{"compound": "La2Ge", "space_group": "I4/mmm, no. 139", "method": "r2SCAN", "energy of formation [eV/atom]": -0.73}
{"compound": "Ni2Pd6Te", "space_group": "Cmmm", "method": "PBEsol", "energy of formation [eV/atom]": -0.06}
{"compound": "NaFeGa4O8", "space_group": "Cm", "method": "r2SCAN+U", "energy of formation [eV/atom]": -2.07}
{"compound": "Ti2VMoTe5", "space_group": "I4mm, no. 107", "method": "r2SCAN+rVV10", "energy of formation [eV/atom]": -0.36}
{"compound": "Fe2TiO4", "space_group": "C2/m, no. 12", "method": "r2SCAN+U", "energy of formation [eV/atom]": -2.25, "measured": "Fe2TiO4 (ulvospinel, Fd-3m): formation enthalpy -1497.4 kJ/mol (298.15 K)"}
{"compound": "Be3P2", "space_group": "I41/amd", "method": "r2SCAN", "energy of formation [eV/atom]": -0.33}
{"compound": "MnSe2", "space_group": "Pnnm, no. 58", "method": "r2SCAN", "energy of formation [eV/atom]": -0.60, "measured": "MnSe2 (Pa-3): formation enthalpy -40 kcal/mol"}
{"compound": "Na2FeIrO6", "space_group": "P2_1/c, no. 14", "method": "r2SCAN+U", "energy of formation [eV/atom]": -1.34}
{"compound": "MnNbS2", "space_group": "R3m, no. 160", "method": "r2SCAN+rVV10", "energy of formation [eV/atom]": -0.98}
{"compound": "VWO4", "space_group": "Cmmm, no. 65", "method": "r2SCAN+U", "energy of formation [eV/atom]": -2.33}
{"compound": "MgHg3O4", "space_group": "C2/m, no. 12", "method": "r2SCAN+rVV10", "energy of formation [eV/atom]": -1.03}
{"compound": "SnTeO4", "space_group": "Pna2_1, no. 33", "method": "r2SCAN+rVV10", "energy of formation [eV/atom]": -1.42}